First-principles data

Ir1 Rh2 [P-3m1, no. 164]; DFT-r2SCAN; interband ε2 at 0.5 eV: 137; interband ε2 at 0.75 eV: 75; interband ε2 at 1 eV: 55; interband ε2 at 1.25 eV: 47; interband ε2 at 1.5 eV: 46; interband ε2 at 2 eV: 35
BaNiAgP [P4/nmm]; DFT-r2SCAN; interband ε2 at 3 eV: 5.4; interband ε2 at 5 eV: 4.8